{"compound": "PtBi on SiGe(110)", "method": "r²SCAN with HSE06 band edges", "remark": "this method failed its lab check", "electron barrier [eV]": 0.84, "hole barrier [eV]": 0.19}